Calculated properties

Within AM05, Ge5 La8 Te1 (space group No. 82) is found to have an electronic density of states near the Fermi level (within about 0.4 eV) of 0.723 states/eV per atom. Within PBEsol, a neutral vacant In site (VIn) (next to 2 Ge and 4 S) in Ge1 In4 S3 (space group No. 139) (32-site supercell, all Δμ = 0 relative to the elemental phases) is found to have an energy of formation of 0.99 eV. O15 Sb2 Sr5 Ta2 (space group No. 156) was studied in HSE06 (remark: doubtful: the cell and its end members may not have kept one structure), where its mixing energy relative to Sr5Ta4O15 and Sr5Sb4O15 in the P-3m1 structure equals -13.46 meV/atom. Ca at the Ho position (CaHo) in Bi2 Cl1 Ho1 O4 (space group No. 123) (substitution level 1/4) was studied in r²SCAN (remark: doubtful: the cell isn't fully relaxed), where its calculated widest band gap in the vicinity of the Fermi level equals 1.842 eV and its calculated E_LUMO − E_HOMO equals 0.000 eV.